Simulation summary

With rev-vdW-DF2, we obtain for Hf(MeCp)2Me(OMe) adsorbed on TiN(111), with a full layer of O in the places of the next N (coverage 0.68 per nm², intact) (remark: an idealized termination; a bond of the surface opens) a shortest O-Ti bond length between adsorbate and surface of 1.95 Å.

With optB88-vdW, we obtain for atomic O adsorbed on bare C54-TiSi2(001) (0.64 adsorbates per nm²) (remark: the thin slab distorts; the surface is metastable, as it has a lower form) a shortest O-Ti bond length between adsorbate and surface of 1.88 Å.

Calculations on SO₂ adsorbed on the clean anatase TiO₂(101) surface (not dissociated, surface concentration 0.86E14 cm-2) with r2SCAN+rVV10 yield a shortest O-Ti bond length between adsorbate and surface of 2.09 Å, a shortest S-O bond length between adsorbate and surface of 1.66 Å and a largest Δr(S–O) upon adsorption of 0.084 Å.

Calculations on O₂ on clean Ti(0001) (coverage 0.84 per nm², reacted: split into 2 × O (on Ti), 1 O-O bond opened) with rev-vdW-DF2 (remark: the program warned about an electronic state) yield a shortest O-Ti bond length between adsorbate and surface of 1.92 Å.